Computed values

Zr6GeBi2 (space group P-6) by MACE-MPA-0 (machine-learned potential) -> E_rel (reference: P-62m ordering, 50% unlike pairs) 91.75 meV/atom